K3Bi4Te8 (P-3m1); DFT (r2SCAN); theoretical band gap: 0.00 eV
defect chalcopyrite zinc thiogallate; HSE06+D3; theoretical band gap: 3.68 eV